tetragonal (P4mm) PbTiO3(001) sandwiched between short-circuited Pt(001) electrodes, 17 cation planes thick, ending in PbO, fcc Pt strained to fit the film, abrupt single-domain model, planes counted from the interface that the polarization points away from by r²SCAN+rVV10 (remark: not checked against measurements) => cation ⟨q_Bader⟩ in cation layer 7 1.43 e, cation ⟨q_Bader⟩ in cation layer 8 2.29 e, cation ⟨q_Bader⟩ in cation layer 9 1.43 e, cation ⟨q_Bader⟩ in cation layer 10 2.29 e, cation ⟨q_Bader⟩ in cation layer 11 1.43 e, cation ⟨q_Bader⟩ in cation layer 12 2.29 e
a shorted capacitor of wurtzite GaN (0001) between Hf(0001) electrodes, 8 cation planes thick, hcp Hf strained to fit the film, single domain, planes counted from the interface that the polarization points away from by r²SCAN+rVV10 (remark: not checked against measurements; an interface reacted) => cation ⟨q_Bader⟩ in cation layer 7 1.26 e, cation ⟨q_Bader⟩ in cation layer 8 -0.62 e
orthorhombic (Pca2_1) Hf0.5Zr0.5O2(001) ferroelectric capacitor with W(110) electrodes at zero bias, 8 cation planes thick, ordered alloy, at +1% biaxial strain, bcc W strained to fit the film, abrupt single-domain model, polarization counted from cubic fluorite, planes counted from the interface that the polarization points away from by r²SCAN+rVV10 (remark: not checked against measurements) => cation ⟨q_Bader⟩ in cation layer 7 2.66 e, cation ⟨q_Bader⟩ in cation layer 8 2.28 e
orthorhombic (Pca2_1) Hf0.5Zr0.5O2(001) ferroelectric capacitor with Mo(110) electrodes at zero bias, 8 cation planes thick, ordered alloy, bcc Mo strained to fit the film, abrupt single-domain model, polarization counted from cubic fluorite, polarized from bottom to top, with one O vacancy between cation planes 3 and 4 from the bottom, on a site that is threefold in the bulk, one per 79 Å², neutral cell, planes counted from the interface that the polarization points away from by r²SCAN+rVV10 (remark: not checked against measurements; the defect is spread over several sites) => cation ⟨q_Bader⟩ in cation layer 7 2.66 e, cation ⟨q_Bader⟩ in cation layer 8 2.24 e
shorted FeCAP made of (001)-oriented Pca21 Hf0.5Zr0.5O2 and (111)-oriented, titanium-terminated TiN electrodes, 8 cation planes thick, ordered alloy, rock-salt TiN strained to fit the film, abrupt single-domain model, polarization counted from cubic fluorite, polarized from bottom to top, with one O vacancy between cation planes 4 and 5 from the bottom, on a site that is fourfold in the bulk, one per 79 Å², neutral cell, planes counted from the interface that the polarization points away from by r²SCAN+rVV10 (remark: not checked against measurements; the film became distorted at an interface) => cation ⟨q_Bader⟩ in cation layer 7 2.54 e, cation ⟨q_Bader⟩ in cation layer 8 1.96 e
shorted MIM capacitor with a wurtzite Al0.67Sc0.33N(0001) dielectric and Al(111) electrodes, 8 cation planes thick, ordered alloy with zigzag chains of the rarer cation, fcc Al strained to fit the film, abrupt single-domain model, with 2/3 N added for each outermost cation at its top interface, polarized away from the top interface, planes counted from the interface that the polarization points away from by r²SCAN+rVV10 (remark: not checked against measurements; an electrode reconstructed) => cation ⟨q_Bader⟩ in cation layer 7 2.23 e, cation ⟨q_Bader⟩ in cation layer 8 2.05 e
tetragonal (P4mm) BaTiO3(001) sandwiched between short-circuited Pt(001) electrodes, 17 cation planes thick, ending in BaO, fcc Pt strained to fit the film, abrupt single-domain model, planes counted from the interface that the polarization points away from by r²SCAN+rVV10 (remark: not checked against measurements) => cation ⟨q_Bader⟩ in cation layer 7 1.56 e, cation ⟨q_Bader⟩ in cation layer 8 2.28 e, cation ⟨q_Bader⟩ in cation layer 9 1.56 e, cation ⟨q_Bader⟩ in cation layer 10 2.28 e, cation ⟨q_Bader⟩ in cation layer 11 1.56 e, cation ⟨q_Bader⟩ in cation layer 12 2.28 e
shorted MIM capacitor with a wurtzite Al0.67Sc0.33N(0001) dielectric and Pt(001) electrodes, 8 cation layers thick, ordered alloy with zigzag minority-cation chains, fcc Pt strained to match the film, abrupt interfaces, single domain, layers numbered from the interface the polarization points away from by r²SCAN+rVV10 (remark: not checked against measurements; the electrode is strained by up to 5.8%) => cation ⟨q_Bader⟩ in cation layer 7 2.23 e, cation ⟨q_Bader⟩ in cation layer 8 2.18 e
short-circuited TiC(111)/GaN(0001)/TiC(111) capacitor with a wurtzite film and C-terminated electrodes, 8 cation planes thick, rock-salt TiC strained to fit the film, single domain, planes counted from the interface that the polarization points away from by r²SCAN+rVV10 (remark: not checked against measurements; an interface reacted) => cation ⟨q_Bader⟩ in cation layer 7 1.26 e, cation ⟨q_Bader⟩ in cation layer 8 0.58 e
slab of Pca2_1 Hf0.5Zr0.5O2(001) in contact on both sides with the (001) surface of short-circuited iridium electrodes, 8 cation layers, ordered alloy, fcc Ir strained to match the film, abrupt interfaces, single domain, polarization referenced to cubic fluorite, layers numbered along the polarization direction by r²SCAN+rVV10 (remark: not checked against measurements; the electrode is strained by up to 7.4%; an electrode reconstructed) => cation ⟨q_Bader⟩ in cation layer 7 2.67 e, cation ⟨q_Bader⟩ in cation layer 8 2.44 e
(001)-oriented SrRuO3/P4mm-BaTiO3/SrRuO3 heterostructure with RuO2-terminated electrodes under short-circuit boundary conditions, 21 cation planes thick, ending in BaO, cubic perovskite SrRuO3 strained to fit the film, abrupt single-domain model, planes counted from the interface that the polarization points away from by r²SCAN+rVV10 (remark: not checked against measurements) => cation ⟨q_Bader⟩ in cation layer 7 1.56 e, cation ⟨q_Bader⟩ in cation layer 8 2.30 e, cation ⟨q_Bader⟩ in cation layer 9 1.56 e, cation ⟨q_Bader⟩ in cation layer 10 2.30 e, cation ⟨q_Bader⟩ in cation layer 11 1.56 e, cation ⟨q_Bader⟩ in cation layer 12 2.30 e
shorted MIM capacitor with a wurtzite Al0.67Sc0.33N(0001) dielectric and Ta(110) electrodes, 8 cation planes thick, ordered alloy with zigzag chains of the rarer cation, bcc Ta strained to fit the film, single domain, planes counted from the interface that the polarization points away from by r²SCAN+rVV10 (remark: not checked against measurements; the electrode is strained by up to 5.2%; an interface reacted) => cation ⟨q_Bader⟩ in cation layer 7 2.22 e, cation ⟨q_Bader⟩ in cation layer 8 1.82 e
short-circuited TiN(111)/Al0.67Sc0.33N(0001)/TiN(111) capacitor with a wurtzite film and Ti-terminated electrodes, 16 cation layers thick, ordered alloy with zigzag minority-cation chains, rocksalt TiN strained to match the film, abrupt interfaces, single domain, layers numbered from the interface the polarization points away from by r²SCAN+rVV10 (remark: not checked against measurements; the electrode is strained by up to 5.6%) => cation ⟨q_Bader⟩ in cation layer 7 2.23 e, cation ⟨q_Bader⟩ in cation layer 8 2.23 e, cation ⟨q_Bader⟩ in cation layer 9 2.23 e, cation ⟨q_Bader⟩ in cation layer 10 2.23 e, cation ⟨q_Bader⟩ in cation layer 11 2.23 e, cation ⟨q_Bader⟩ in cation layer 12 2.23 e